Calculations on Al3CuNiPtZr3 (P-6) with WC yield a mean density of states in a window of roughly ±0.2 eV centred on EF of 0.552 states/eV per atom.

With LDA, we obtain for Ni2SmSb2 (I4/mmm) (remark: not the ground state) a net magnetic moment μ of 1.16 μB/atom.

Calculations on Al4Fe2IrRh (P4/mmm) with PBEsol yield a ΔHf of -0.70 eV atom⁻¹.

Calculations on Zn3Mg3S2Se4 (P3m1) with PBEsol+D3(BJ) yield a theoretical direct band gap of 1.643 eV.

With HSE06, we obtain for hexagonal titanium diboride a ΔHf of -1.16 eV atom⁻¹. In experiments on it, the formation enthalpy is -71 kcal/mol, or -1.03 eV/atom (C32, hexagonal).

Calculations on indium mononitride (P42/mnm) (-1.5% biaxial strain in the (001) plane, other dimensions held) with TM yield a strain energy of 6.195 meV atom⁻¹ and an average in-plane stress (σxx + σyy)/2 (tensile > 0) of -3.882 GPa.

With HSE06+D3, we obtain for Sb4SSe3Te2 (R3m) (-3% biaxial strain in the (0001) plane, other dimensions held) a theoretical direct band gap of 0.590 eV, an orientationally averaged effective hole mass (harmonic average) of 0.394 m0, a strain energy of 18.77 meV atom⁻¹ and an average in-plane stress (σxx + σyy)/2 (tensile > 0) of -3.740 GPa.

With HSE06, we obtain for Cu3Pt (Pmm2) (remark: doubtful) a mean magnitude of the group velocity on the Fermi surface of 10.15 10⁵ m/s.

Calculations on Cu4O3 (I41/amd) (-2.4% biaxial strain in the (110) plane) with r2SCAN yield an out-of-plane strain ε⊥ for the (110) orientation of 4.311 %.

Calculations on Nb2TaAs3 (Immm) (at 3 GPa) with PET-OMat-S (machine-learned potential) yield a volume per atom of 18.2 Å³ per atom.

Calculations on Rh2Ru3Sc6 (Immm) with r2SCAN yield a crystal density of 6.648 g/cm³, an avg. NN distance rNN of 2.742 Å, a lattice parameter along the a axis of 4.541 Å, a unit-cell parameter b of 6.324 Å, a lattice parameter c of 13.55 Å and an average Rh-site bond length (14 nearest neighbors) of 2.945 Å.

Calculations on Ta4AlW5 (P4/mmm) with PET-OMat-S (machine-learned potential) yield a bulk elastic modulus of 227 GPa.

Calculations on WSb2 (Pa-3) with PET-OMAD-S (machine-learned potential) yield a volume per atom of 24.4 Å³ per atom.

Calculations on Ga3Zn3Ag2 (R32) with PET-OMat-S (machine-learned potential) yield a bulk elastic modulus of 67 GPa.

With SevenNet-0 (machine-learned potential), we obtain for Sn2ZrHf5Ge (Amm2) (+2.4% uniaxial strain along [010]) a volume per atom of 21.6 Å³ per atom.

Calculations on Lu2Pd3ZnSi4 (P-4m2) with LDA yield a ΔHf of -0.79 eV atom⁻¹.